{"compound": "clean copper (111) surface", "system": "reaction [C4H9S]* + AlEt3 → Et* + [C4H9S]AlEt2 (AlEt3 = triethylaluminium) at a full inhibitor layer of butanethiol (bound by BuSH → C4H9S* + ½ H2; 6.1 per nm²), 1.48 nm² surface unit cell", "method": "r2SCAN+rVV10", "remark": "a surface atom is drawn up, over an unknown barrier; an inhibitor lifts off the surface, over an unknown barrier; an unconfirmed saddle", "Al–S distance between the reacting atoms in the transition state [Å]": 2.26, "Al–C distance between the reacting atoms in the transition state [Å]": 2.32, "C–Cu distance between the reacting atoms in the transition state [Å]": 2.15}